Simulation summary

BiTe3 (P4/mmm) by DFT (r2SCAN) -> atomic volume 33.1 Å^3/atom
GaTi₃C (Pm3̄m) by hybrid DFT (HSE06) -> atomic volume 14.1 Å^3/atom
Hf2Mo3Pt (R-3m) by hybrid DFT (HSE06) -> compression modulus 219 GPa
GaNaGe (P6₃/mmc), fixed NaGaSi cell by hybrid DFT (HSE06) -> theoretical lowest direct bandgap 0.994 eV